DFT results

- Si3C2Ge (space group P21), B substituting for C (site 1 of 2), 1 in 8: PET-OMat-S (machine-learned potential) substitution energy 0.26 eV
- rhombohedral BiFeO3 (space group R3c), Pb substituting for Bi, 1 in 6: AM05 (remark: doubtful: it includes the strain energy of another functional's geometry) substitution energy 0.44 eV
- NbTaO5 (space group #6), W atom occupying a Nb lattice site, 1 in 4: optB88-vdW (remark: doubtful: it includes the strain energy of another functional's geometry) substitution energy 2.17 eV
- GaInTe2 (space group #166), Ni atom occupying an In lattice site, 1 in 7: r²SCAN (remark: doubtful: it includes the strain energy of another functional's geometry) substitution energy 0.88 eV
- MoSSe (space group #187), As atom occupying a Se lattice site, 1 in 8: PET-OMat-S+D3(BJ) (machine-learned potential) substitution energy 1.14 eV
- TiSnS2Te2 (space group P3m1), Sb substituting for Sn, 1 in 4: PBE+D3(BJ) substitution energy 0.38 eV
- MoWSSe3 (space group #8), Sb atom occupying a S lattice site (next to 1 Mo and 2 W), 1 in 4: PBE+D3(BJ) substitution energy 2.59 eV
- Bi3Te2S (space group #164), O atom occupying a S lattice site, 1 in 6: r2SCAN+D3(BJ) substitution energy -0.43 eV
- M'-type TaYO4, Zr atom occupying an Y lattice site, 1 in 4: GGA-PBE substitution energy 2.49 eV
- Al3Ga2 (space group #12), Sn atom occupying a Ga lattice site, 1 in 16: PET-MAD-S 1.6 (machine-learned potential) substitution energy 0.61 eV
- Sn2S3Te (space group #156), Bi atom occupying a Te lattice site, 1 in 4: optB88-vdW (remark: doubtful: it includes the strain energy of another functional's geometry) substitution energy -0.16 eV
- L12 Ir3Hf, Sc atom occupying a Hf lattice site, 1 in 8: r²SCAN substitution energy 0.90 eV
- GaS, As atom occupying a S lattice site in a sheet, 1 in 18: GGA-PBEsol substitution energy 2.12 eV
- B3N2P (space group #155), Si atom occupying a N lattice site (site 2 of 2), 1 in 12: PBE+D3(BJ) substitution energy 2.75 eV
- Ga2InScO6 (space group #146), Pb atom occupying an In lattice site, 1 in 4: GGA-PBEsol substitution energy 2.42 eV
- cubic ZrOS, Cl atom occupying an O lattice site, 1 in 8: SevenNet-0 (machine-learned potential) substitution energy 3.36 eV
- PtAu (space group P-6m2), Cu substituting for Au, 1 in 18: r²SCAN substitution energy -0.46 eV
- Cd2GeSiO6 (space group #146), Sb atom occupying a Si lattice site, 1 in 4: GGA-PBEsol substitution energy 4.82 eV
- SnSi3 (space group P-4m2), As substituting for Sn, 1 in 8: LDA (remark: doubtful: it includes the strain energy of another functional's geometry) substitution energy 0.13 eV
- MgZn2O3 (space group Cm), La substituting for Mg (site 1 of 2), 1 in 6: r²SCAN (remark: doubtful: it includes the strain energy of another functional's geometry) substitution energy 0.26 eV
- AlGa5N3P3 (space group #156), C atom occupying a N lattice site (next to 4 Ga), 1 in 12: GGA-PBEsol substitution energy 1.27 eV
- Al6NbTi (space group #12), Ga atom occupying an Al lattice site (next to 8 Al, 1 Nb and 3 Ti), 1 in 18: PET-OMat-S (machine-learned potential) substitution energy 0.11 eV
- GaAl5N4As2 (space group P3m1), O substituting for N (site 1 of 4), 1 in 16: MACE-MPA-0 (machine-learned potential) substitution energy -1.27 eV
- WMoS3Se (space group P3m1), V substituting for W, 1 in 4: MACE-MPA-0+D3(BJ) (machine-learned potential) substitution energy 0.07 eV